First-principles data

Calculations on neutral H_i in Hf4C3S (No. 166) (32-atom cell, from the pure elements) with DFT-PBEsol yield a formation energy of 1.17 eV.

With MACE-MPA-0 (machine-learned potential), we obtain for neutral Vac_H (site 1 of 2) in K4H3Cl (No. 65) (48-atom cell, from the pure elements) a formation energy of 1.34 eV.

With DFT-PBEsol, we obtain for neutral H_i in Li2PbSnS2Se2 (No. 5) (32-atom cell, from the pure elements) a formation energy of 1.17 eV.

Calculations on a neutral Ru-on-Cu antisite in SrRuCuO5 (C2/c) (32-atom cell, from the pure elements) with optB88-vdW (remark: doubtful: it includes the strain energy of another functional's geometry) yield a formation energy of -1.20 eV.